Calculated properties

| formula | system | functional | remark | result |
|---|---|---|---|---|
| rutile-type TiO2 with 1 Sc and 1 Sb substituted on the Ti sublattice per 8-formula-unit cell | lowest arrangement found, stress-free, space group C2/m, the ideal rutile cell's axes a ≤ b, single domain at 0 K and fixed strain | LDA | the same calculation in r2SCAN+rVV10 missed its lab check; undoped rutile TiO2 comes out much too soft | permittivity between fields of ±1 MV/cm (along c) 140; polarization induced by 1 MV/cm (along c) 12.33 μC/cm²; energy density stored at 1 MV/cm (along c) 5.69 J/cm³ |
| rutile-type TiO2 with 2 substitutional Y on the Ti sublattice and 1 vacancy on the O sublattice per 8-formula-unit cell | lowest arrangement found, (110) film clamped to the lattice of SnO2, space group Imm2, the ideal rutile cell's axes a ≤ b, single domain at 0 K and fixed strain | PBEsol | the same calculation in r2SCAN+rVV10 missed its lab check; for one orientation of the dopants; undoped rutile TiO2 comes out much too soft | permittivity between fields of ±1 MV/cm (normal to the film) 14.3; polarization induced by 1 MV/cm (normal to the film) 1.18 μC/cm²; energy density stored at 1 MV/cm (normal to the film) 0.59 J/cm³ |
| rutile-type TiO2 with 1 Ga and 1 Ta substituted on the Ti sublattice per 8-formula-unit cell | most stable configuration found, fully relaxed cell, monoclinic Cm, parent rutile axes with a ≤ b, monodomain, constant strain, T = 0 K | r²SCAN+rVV10 with PBEsol's Born charges and ε∞ | this method missed its lab check; seems to include a switch that may be irreversible; the cell is polar, so this may be a frozen ferroelectric's response; undoped rutile TiO2 comes out much too soft | permittivity between fields of ±1 MV/cm (along b) 178; polarization induced by 1 MV/cm (along b, in the stiffer sense) 11.88 μC/cm²; energy density stored at 1 MV/cm (along b, in the stiffer sense) 5.73 J/cm³; polarization induced by 1 MV/cm (along b, in the softer sense) 19.48 μC/cm²; energy density stored at 1 MV/cm (along b, in the softer sense) 6.30 J/cm³ |
| RP-phase Sr2TiO4 with 2 Hf_Ti per 4 f.u. | lowest arrangement found, stress-free, space group P21/c, the ideal Ruddlesden-Popper cell's axes a ≤ b, single domain at 0 K and fixed strain | LDA | the same calculation in r2SCAN+rVV10 missed its lab check | permittivity between fields of ±1 MV/cm (along b) 34.3; polarization induced by 1 MV/cm (along b) 2.95 μC/cm²; energy density stored at 1 MV/cm (along b) 1.48 J/cm³ |
| 8-formula-unit SrTiO3 perovskite supercell with 1 Ta substituted for Ti and 1 N for O | most favorable arrangement found, cell and ions relaxed, space group P1, pseudo-cubic axes with a ≤ b ≤ c, monodomain fixed-strain response at 0 K | PBEsol | the same calculation in r2SCAN+rVV10 missed its lab check; seems to include a switch that may be irreversible; the cell is polar, so this may be a frozen ferroelectric's response; omits the quantum motion that keeps real SrTiO3 non-polar | permittivity between fields of ±1 MV/cm (along a) 218; polarization induced by 1 MV/cm (along a, in the stiffer sense) 10.99 μC/cm²; energy density stored at 1 MV/cm (along a, in the stiffer sense) 4.43 J/cm³; polarization induced by 1 MV/cm (along a, in the softer sense) 27.52 μC/cm²; energy density stored at 1 MV/cm (along a, in the softer sense) 3.46 J/cm³ |
| anatase cell of 16 TiO2 units with 1 Al and 1 V occupying Ti positions | minimum-energy configuration among those examined, no residual stress, sp. gr. P1, anatase parent-cell axes (a ≤ b), monodomain at constant strain and 0 K | r²SCAN+rVV10 with PBEsol's Born charges and ε∞ | this method missed its lab check; the cell is polar, so this may be a frozen ferroelectric's response | permittivity between fields of ±1 MV/cm (along a) 51.1; polarization induced by 1 MV/cm (along a, in the stiffer sense) 4.24 μC/cm²; energy density stored at 1 MV/cm (along a, in the stiffer sense) 2.10 J/cm³; polarization induced by 1 MV/cm (along a, in the softer sense) 4.63 μC/cm²; energy density stored at 1 MV/cm (along a, in the softer sense) 2.37 J/cm³ |
| 16-formula-unit anatase TiO2 cell containing 1 Ca_Ti and 2 F_O | lowest-energy config. found, stress = 0, SG P-4m2, ideal anatase axes, a ≤ b, single domain, const. strain, T = 0 K | r²SCAN+rVV10 with PBEsol's Born charges and ε∞ | this method missed its lab check | permittivity between fields of ±1 MV/cm (along b) 48.1; polarization induced by 1 MV/cm (along b) 4.17 μC/cm²; energy density stored at 1 MV/cm (along b) 2.09 J/cm³ |
| Sr-substituted rutile TiO2 (8-f.u. supercell, 2 Sr_Ti, 2 oxygen vacancies) | minimum-energy configuration among those tried, relaxed to σ = 0, SG P1, ideal rutile axes a ≤ b, one domain, 0 K, constant strain | r²SCAN+rVV10 with PBEsol's Born charges and ε∞ | this method missed its lab check; the rutile cell is probably only metastable; the rutile cell is partly reconstructed; functionals give different forms of the rutile cell; undoped rutile TiO2 comes out much too soft | permittivity between fields of ±1 MV/cm (along c) 24.6; polarization induced by 1 MV/cm (along c, in the stiffer sense) 2.08 μC/cm²; energy density stored at 1 MV/cm (along c, in the stiffer sense) 1.04 J/cm³; polarization induced by 1 MV/cm (along c, in the softer sense) 2.09 μC/cm²; energy density stored at 1 MV/cm (along c, in the softer sense) 1.05 J/cm³ |
| rutile-phase TiO2 | (110) film clamped to the lattice of IrO2, space group Cmm2, the ideal rutile cell's axes a ≤ b, single domain at 0 K and fixed strain | LDA | the same calculation in r2SCAN+rVV10 missed its lab check; the cell is polar, so this may be a frozen ferroelectric's response; undoped rutile TiO2 comes out much too soft | permittivity between fields of ±1 MV/cm (normal to the film) 85.4; polarization induced by 1 MV/cm (normal to the film) 7.47 μC/cm²; energy density stored at 1 MV/cm (normal to the film) 3.70 J/cm³ |
| rutile-phase TiO2 | (110) film clamped to the lattice of RhO2, space group Cmm2, the ideal rutile cell's axes a ≤ b, single domain at 0 K and fixed strain | PBEsol | the same calculation in r2SCAN+rVV10 missed its lab check; the cell is polar, so this may be a frozen ferroelectric's response; undoped rutile TiO2 comes out much too soft | permittivity between fields of ±1 MV/cm (normal to the film) 177; polarization induced by 1 MV/cm (normal to the film) 15.56 μC/cm²; energy density stored at 1 MV/cm (normal to the film) 7.83 J/cm³ |
| anatase cell of 16 TiO2 units with 1 of its titanium atoms replaced by germanium | stress-free, space group P-4m2, the ideal anatase cell's axes a ≤ b, single domain at 0 K and fixed strain | PBEsol | the same calculation in r2SCAN+rVV10 missed its lab check | permittivity between fields of ±1 MV/cm (along b) 53.0; polarization induced by 1 MV/cm (along b) 4.61 μC/cm²; energy density stored at 1 MV/cm (along b) 2.29 J/cm³ |
| rutile TiO2/SiO2 (101) superlattice | repeated bilayer of 2 and 1 cation planes, free of stress, P21/c structure, ideal rutile basis, constant-strain monodomain values at 0 K | r²SCAN+rVV10 with PBEsol's Born charges and ε∞ | this method missed its lab check; undoped rutile TiO2 comes out much too soft | permittivity between fields of ±1 MV/cm (normal to the layers) 39.6; polarization induced by 1 MV/cm (normal to the layers) 3.41 μC/cm²; energy density stored at 1 MV/cm (normal to the layers) 1.70 J/cm³ |
| Zr-substituted perovskite SrTiO3 (3 Zr on Ti sites per 8 formula units) | constant-strain, single-domain values at 0 K for one stress-free quasirandom P1 structure, pseudocubic axes ordered a ≤ b ≤ c | r²SCAN+rVV10 with PBEsol's Born charges and ε∞ | this method missed its lab check; seems to include a switch that may be irreversible; the cell is polar, so this may be a frozen ferroelectric's response; omits the quantum motion that keeps real SrTiO3 non-polar | permittivity between fields of ±1 MV/cm (along c) 124; polarization induced by 1 MV/cm (along c, in the stiffer sense) 4.88 μC/cm²; energy density stored at 1 MV/cm (along c, in the stiffer sense) 2.39 J/cm³; polarization induced by 1 MV/cm (along c, in the softer sense) 16.91 μC/cm²; energy density stored at 1 MV/cm (along c, in the softer sense) 4.54 J/cm³ |
| perovskite CaHfO3 | (110) film at +2% biaxial strain, space group Pnma, pseudocubic axes a ≤ b, single domain at 0 K and fixed strain | r²SCAN+rVV10 with PBEsol's Born charges and ε∞ | not checked against measurements | permittivity between fields of ±1 MV/cm (normal to the film) 24.0; polarization induced by 1 MV/cm (normal to the film) 2.04 μC/cm²; energy density stored at 1 MV/cm (normal to the film) 1.02 J/cm³ |
| anatase TiO2 co-doped with 1 Ca substituting for Ti and 2 interstitial H per 8 formula units | minimum-energy configuration among those examined, no residual stress, sp. gr. P1, anatase parent-cell axes (a ≤ b), monodomain at constant strain and 0 K | PBEsol | the same calculation in r2SCAN+rVV10 missed its lab check; the cell is polar, so this may be a frozen ferroelectric's response | permittivity between fields of ±1 MV/cm (along b) 44.8; polarization induced by 1 MV/cm (along b, in the stiffer sense) 3.74 μC/cm²; energy density stored at 1 MV/cm (along b, in the stiffer sense) 1.81 J/cm³; polarization induced by 1 MV/cm (along b, in the softer sense) 4.03 μC/cm²; energy density stored at 1 MV/cm (along b, in the softer sense) 1.99 J/cm³ |
| a (110) superlattice of rutile TiO2 and SnO2 | 1 and 1 cation planes in turn, stress-free, space group Pm, the ideal rutile cell's axes a ≤ b, single domain at 0 K and fixed strain | PBEsol | the same calculation in r2SCAN+rVV10 missed its lab check; the cell is polar, so this may be a frozen ferroelectric's response; undoped rutile TiO2 comes out much too soft | permittivity between fields of ±1 MV/cm (normal to the layers) 24.6; polarization induced by 1 MV/cm (normal to the layers) 2.09 μC/cm²; energy density stored at 1 MV/cm (normal to the layers) 1.04 J/cm³ |
| Hf-substituted perovskite SrTiO3 (5 Hf on Ti sites per 8 formula units) | constant-strain, single-domain values at 0 K for one stress-free quasirandom P1 structure, pseudocubic axes ordered a ≤ b ≤ c | PBEsol | not checked against measurements; the cell is polar, so this may be a frozen ferroelectric's response; omits the quantum motion that keeps real SrTiO3 non-polar | permittivity between fields of ±1 MV/cm (along b) 55.3; polarization induced by 1 MV/cm (along b, in the stiffer sense) 4.76 μC/cm²; energy density stored at 1 MV/cm (along b, in the stiffer sense) 2.35 J/cm³; polarization induced by 1 MV/cm (along b, in the softer sense) 4.85 μC/cm²; energy density stored at 1 MV/cm (along b, in the softer sense) 2.42 J/cm³ |
| rutile-type TiO2 with 1 substitutional Mg on the Ti sublattice and 1 vacancy on the O sublattice per 8-formula-unit cell | most energetically favorable configuration examined, (110) film with -2% biaxial misfit strain, symmetry Cm, ideal rutile parent-cell axes a ≤ b, constant-strain monodomain response at 0 K | r²SCAN+rVV10 with PBEsol's Born charges and ε∞ | this method missed its lab check; for one orientation of the dopants; the cell is polar, so this may be a frozen ferroelectric's response; undoped rutile TiO2 comes out much too soft | permittivity between fields of ±1 MV/cm (normal to the film) 66.3; polarization induced by 1 MV/cm (normal to the film, in the stiffer sense) 5.47 μC/cm²; energy density stored at 1 MV/cm (normal to the film, in the stiffer sense) 2.66 J/cm³ |
| a (001) superlattice of rock-salt MgO and CaO | 3 and 1 cation planes in turn, stress-free, space group P4/mmm, pseudocubic axes a ≤ b, single domain at 0 K and fixed strain | PBEsol | not checked against measurements; r2SCAN+rVV10 misses the rise in permittivity seen in real (Be,Mg)O films | permittivity between fields of ±1 MV/cm (normal to the layers) 14.8; polarization induced by 1 MV/cm (normal to the layers) 1.22 μC/cm²; energy density stored at 1 MV/cm (normal to the layers) 0.61 J/cm³ |
| rutile TiO2 with 1 Al for Ti and 1 interstitial H in 16 formula units | lowest arrangement found, stress-free, space group P1, the ideal rutile cell's axes a ≤ b, single domain at 0 K and fixed strain | PBEsol | the same calculation in r2SCAN+rVV10 missed its lab check; the rutile cell can't hold a distortion that may lower it; the cell is polar, so this may be a frozen ferroelectric's response; undoped rutile TiO2 comes out much too soft | permittivity between fields of ±1 MV/cm (along c) 252; polarization induced by 1 MV/cm (along c, in the stiffer sense) 20.79 μC/cm²; energy density stored at 1 MV/cm (along c, in the stiffer sense) 8.37 J/cm³; polarization induced by 1 MV/cm (along c, in the softer sense) 23.62 μC/cm²; energy density stored at 1 MV/cm (along c, in the softer sense) 9.61 J/cm³ |
| periodic anatase TiO2/HfO2 (001) heterostructure | 1 and 1 cation planes in turn, stress-free, space group C2, the ideal anatase cell's axes a ≤ b, single domain at 0 K and fixed strain | LDA | the same calculation in r2SCAN+rVV10 missed its lab check; the cell is polar, so this may be a frozen ferroelectric's response | permittivity between fields of ±1 MV/cm (normal to the layers) 22.2; polarization induced by 1 MV/cm (normal to the layers) 1.88 μC/cm²; energy density stored at 1 MV/cm (normal to the layers) 0.94 J/cm³ |
| perovskite SrTiO3 with 2 substitutional Al_Ti and 1 V_O in 4 formula units | lowest arrangement found, stress-free, space group P4/mmm, pseudocubic axes a ≤ b ≤ c, single domain at 0 K and fixed strain | LDA | the same calculation in r2SCAN+rVV10 missed its lab check; omits the quantum motion that keeps real SrTiO3 non-polar | permittivity between fields of ±1 MV/cm (along c) 60.1; polarization induced by 1 MV/cm (along c) 5.23 μC/cm²; energy density stored at 1 MV/cm (along c) 2.56 J/cm³ |
| anatase cell of 8 TiO2 units with 1 of its titanium atoms replaced by silicon | stress-free, space group P-42m, the ideal anatase cell's axes a ≤ b, single domain at 0 K and fixed strain | LDA | the same calculation in r2SCAN+rVV10 missed its lab check | permittivity between fields of ±1 MV/cm (along b) 39.3; polarization induced by 1 MV/cm (along b) 3.39 μC/cm²; energy density stored at 1 MV/cm (along b) 1.69 J/cm³ |
| a (101) superlattice of rutile TiO2 and GeO2 | 1 and 1 cation planes in turn, stress-free, space group P21/c, the ideal rutile cell's axes, single domain at 0 K and fixed strain | PBEsol | the same calculation in r2SCAN+rVV10 missed its lab check; undoped rutile TiO2 comes out much too soft | permittivity between fields of ±1 MV/cm (normal to the layers) 64.4; polarization induced by 1 MV/cm (normal to the layers) 5.61 μC/cm²; energy density stored at 1 MV/cm (normal to the layers) 2.39 J/cm³ |
| (Y, H) co-doped rutile TiO2 (1 Ti-site Y and 1 interstitial H in 16 f.u.) | minimum-energy configuration among those tried, relaxed to σ = 0, SG P1, ideal rutile axes a ≤ b, one domain, 0 K, constant strain | r²SCAN+rVV10 with PBEsol's Born charges and ε∞ | this method missed its lab check; the rutile cell can't hold a distortion that may lower it; seems to include a switch that may be irreversible; the cell is polar, so this may be a frozen ferroelectric's response; undoped rutile TiO2 comes out much too soft | permittivity between fields of ±1 MV/cm (along c) 271; polarization induced by 1 MV/cm (along c, in the stiffer sense) 17.13 μC/cm²; energy density stored at 1 MV/cm (along c, in the stiffer sense) 7.63 J/cm³; polarization induced by 1 MV/cm (along c, in the softer sense) 30.62 μC/cm²; energy density stored at 1 MV/cm (along c, in the softer sense) 11.80 J/cm³ |
| anatase TiO2 with 1 Y for Ti and 1 Ta for Ti in 16 formula units | lowest arrangement found, stress-free, space group P1, the ideal anatase cell's axes a ≤ b, single domain at 0 K and fixed strain | PBEsol | the same calculation in r2SCAN+rVV10 missed its lab check; seems to include a switch that may be irreversible; the cell is polar, so this may be a frozen ferroelectric's response | permittivity between fields of ±1 MV/cm (along b) 85.3; polarization induced by 1 MV/cm (along b, in the stiffer sense) 5.22 μC/cm²; energy density stored at 1 MV/cm (along b, in the stiffer sense) 2.57 J/cm³; polarization induced by 1 MV/cm (along b, in the softer sense) 9.71 μC/cm²; energy density stored at 1 MV/cm (along b, in the softer sense) 2.92 J/cm³ |
| rocksalt BeO | stress-free, space group Fm-3m, pseudocubic axes a ≤ b ≤ c, single domain at 0 K and fixed strain | PBEsol | not checked against measurements; the rock-salt cell is probably only metastable; the soft mode is very sensitive to the pseudopotentials | permittivity between fields of ±1 MV/cm (along c) 162; polarization induced by 1 MV/cm (along c) 14.22 μC/cm²; energy density stored at 1 MV/cm (along c) 6.22 J/cm³ |
| 16-formula-unit anatase TiO2 cell containing 1 Ba_Ti and 2 F_O | lowest-energy config. found, stress = 0, SG P-4m2, ideal anatase axes, a ≤ b, single domain, const. strain, T = 0 K | PBEsol | the same calculation in r2SCAN+rVV10 missed its lab check | permittivity between fields of ±1 MV/cm (along b) 52.5; polarization induced by 1 MV/cm (along b) 4.56 μC/cm²; energy density stored at 1 MV/cm (along b) 2.26 J/cm³ |
| perovskite modification of GdScO3 | epitaxial (001) film at +1% misfit strain, P21/m symmetry, a_pc ≤ b_pc, single-domain state at 0 K, strain held fixed | LDA | not checked against measurements | permittivity between fields of ±1 MV/cm (normal to the film) 22.0; polarization induced by 1 MV/cm (normal to the film) 1.86 μC/cm²; energy density stored at 1 MV/cm (normal to the film) 0.93 J/cm³ |
| Ca-substituted perovskite SrTiO3 (4 Ca on Sr sites per 8 formula units) | one quasi-random cell, (001) film at -2% biaxial strain, space group P42mc, pseudocubic axes a ≤ b, single domain at 0 K and fixed strain | r²SCAN+rVV10 with PBEsol's Born charges and ε∞ | this method missed its lab check; the perovskite cell's tilts and polarity may come from its cation order; for one orientation of the dopants; the cell is polar, so this may be a frozen ferroelectric's response; omits the quantum motion that keeps real SrTiO3 non-polar | permittivity between fields of ±1 MV/cm (normal to the film) 36.6; polarization induced by 1 MV/cm (normal to the film, in the stiffer sense) 2.99 μC/cm²; energy density stored at 1 MV/cm (normal to the film, in the stiffer sense) 1.50 J/cm³ |
| rutile TiO2 with 1 B for Ti and 1 Ta for Ti in 8 formula units | lowest arrangement found, stress-free, space group P1, the ideal rutile cell's axes a ≤ b, single domain at 0 K and fixed strain | LDA | the same calculation in r2SCAN+rVV10 missed its lab check; the cell is polar, so this may be a frozen ferroelectric's response; undoped rutile TiO2 comes out much too soft | permittivity between fields of ±1 MV/cm (along b) 111; polarization induced by 1 MV/cm (along b, in the stiffer sense) 8.18 μC/cm²; energy density stored at 1 MV/cm (along b, in the stiffer sense) 3.76 J/cm³; polarization induced by 1 MV/cm (along b, in the softer sense) 11.24 μC/cm²; energy density stored at 1 MV/cm (along b, in the softer sense) 5.44 J/cm³ |
| rutile-phase TiO2 | (111) film clamped to the lattice of WO2, space group C2/c, the ideal rutile cell's axes a ≤ b, single domain at 0 K and fixed strain | LDA | the same calculation in r2SCAN+rVV10 missed its lab check; undoped rutile TiO2 comes out much too soft | permittivity between fields of ±1 MV/cm (normal to the film) 88.7; polarization induced by 1 MV/cm (normal to the film) 7.77 μC/cm²; energy density stored at 1 MV/cm (normal to the film) 3.86 J/cm³ |